First-principles data

## magnesium tin sulfide MgSnS₃ in R3̄
HSE06+D3(BJ) results
calculated band gap: 2.5 eV